Calculated properties

The reaction SiH2Cl2(g) → SiHCl2* + H* (dissociative adsorption) at the two atoms of one dimer (bare Ge and bare Ge) on otherwise chlorine-covered germanium (001)-(2×1) surface (2.56 nm² cell) was studied in HSE06-D3(BJ)//r²SCAN+rVV10 (remark: r2SCAN+rVV10 missed its lab check on barriers), where its Ea from the adsorbed state equals 0.86 eV, its apparent barrier referenced to separated reactants equals 0.01 eV, its backward reaction barrier equals 1.79 eV and its max(Ej − Ei) over all states i and later states j of the reaction path equals 0.86 eV.
the reaction SiF₂(OSiH₃)₂ + H₂O₂ → SiF₂(OOH)(OSiH₃) + SiH₃(OH) in aqueous solution (undissociated molecules at 1 mol/L in pure water, no explicit solvent) was studied in DLPNO-CCSD(T)/CBS//B3LYP-D4 plus ωB97M-V/SMD solvation (remark: checked against only a few measurements), where its ΔG_rxn at 25 °C equals 42.9 kJ/mol.